DFT results

An O atom (bonded to 3 In and 1 Ga at 1.89 to 2.45 Å) in amorphous In-Ga-Zn oxide (In:Ga:Zn = 2:1:1) (defect-free, quenched sample 6) was studied in r2SCAN with semicore states (remark: such values missed their lab check; a learned potential made the glass), where its C_Q(¹⁷O) equals 2.66 MHz. Within DFT (PBEsol), the band of the Si-O stretch of O bonded to Ga and Si (one mode per cell) at the reacting site after the step O-H* + GaMe3 → O-GaMe2* + CH4 on α-cristobalite SiO$_{2}$(101) surface with 4.9 single silanol groups per nm² (1.6 nm² cell) (remark: such values missed their lab check in r2SCAN+rVV10; the product may have lower forms) is found to have a harmonic frequency ω of 986 1/cm. A Zn atom (neighbours O at 1.89, 1.94 and 2.08 Å; H at 1.66 Å; nearest metal Zn at 2.98 Å; 1.66 Å from the defect) at an O vacancy holding one H (charge -1; as H on metal; the missing O was bonded to 1 In and 3 Zn; nearest metals Zn at 1.7 Å, Zn at 1.9 Å, Zn at 2.6 Å, In at 3.1 Å and Ga at 3.3 Å) in glassy InGaZnO$_{4}$ was studied in HSE06 on r2SCAN geometries (remark: such values missed their lab check; a learned potential made the glass; metals trap two of the electrons, and in HSE06 such forms are almost never as stable as charge +1), where its ⁶⁷Zn quadrupolar coupling constant C_Q equals 23.5 MHz and its asymmetry parameter of the nuclear quadrupole interaction equals 0.52. the elementary step CH$_{2}$CO* + * → CH$_{2}$* + CO* on Ru(0001) was studied in optB88-vdW//rev-vdW-DF2 (remark: the same calculation in rev-vdW-DF2 missed its lab check; no saddle, as the path falls straight to the products), where its activation energy along the proposed path, from the adsorbed reactant equals 0.46 eV and its highest energy on the proposed pathway, relative to the vapour-phase reactant equals -1.54 eV.